Substitutional Cd on the In site (next to 4 As) in In₅As₃S₃ (Pm, no. 6) (1 in 15) was studied in PBEsol, where its ΔE_sub equals 0.84 eV.

Within r2SCAN, substitutional W on the Hf site (14-fold site) in Hf₂NiCu₃Al₂ (P3m1, no. 156) (1 in 8) is found to have a ΔE_sub of 2.34 eV.

Within HSE06, Li substituting for W in WAl5 (P6322) (1 in 8) (remark: doubtful) is found to have a ΔE_sub of 1.79 eV.

Within r2SCAN, Sc substituting for Lu in zircon-type LuVO4 (I41/amd) (1 in 8) is found to have a ΔE_sub of 0.74 eV.

Within r2SCAN, I substituting for Se (site 2 of 2) in Pt3Se4 (R-3m) (1 in 16) (remark: doubtful: it includes the strain energy of another functional's geometry) is found to have a ΔE_sub of 0.40 eV.

Substitutional Cd on the Au site in PdAuSn (I4mm, no. 107) (1 in 9) was studied in HSE06, where its ΔE_sub equals -0.02 eV.

Within LDA, substitutional Sn on the In site (site 4 of 6) in In₆AlSb₇ (Cm, no. 8) (1 in 18) (remark: doubtful: it includes the strain energy of another functional's geometry) is found to have a ΔE_sub of 0.80 eV.

Fe substituting for In in YInO3 (P63cm) (1 in 6) was studied in PBEsol, where its ΔE_sub equals 1.04 eV.

Within HSE06, substitutional Sc on the Y site in Y₂Cu₆Al (P-3m1, no. 164) (1 in 6) is found to have a ΔE_sub of 0.22 eV.

Within rVV10, substitutional As on the Se site (next to 1 Bi and 5 Sb) in Bi₂Sb₄Se₃Te₆ (P1, no. 1) (1 in 6) is found to have a ΔE_sub of 1.15 eV.

Within PBEsol, Zr substituting for Ga (2-fold site) in FeGa3 (P42/mnm) (1 in 24) is found to have a ΔE_sub of 0.46 eV.

Within r2SCAN+rVV10, substitutional I on the S site (site 3 of 3) in MgCd₃S₃Se (Pm, no. 6) (1 in 12) is found to have a ΔE_sub of 1.70 eV.

Within PBEsol, substitutional Ca on the Mg site (next to 1 Bi, 1 In and 10 Mg) in Mg₁₄InBi (P-6m2, no. 187) (1 in 42) is found to have a ΔE_sub of -0.34 eV.

Substitutional As on the Te site in Hg₃Te₂Cl₂ (I2₁3, no. 199) (1 in 8) was studied in LDA (remark: doubtful: it includes the strain energy of another functional's geometry), where its ΔE_sub equals 1.21 eV.

Within SevenNet-0 (machine-learned potential), substitutional Br on the O site (site 1 of 2) in Cu₄O₃ (I4₁/amd, no. 141) (1 in 12) is found to have a ΔE_sub of 2.24 eV.

Substitutional Co on the Ni site in VNi₂Al (Fm-3m, no. 225) (1 in 16) was studied in r2SCAN, where its ΔE_sub equals -0.05 eV.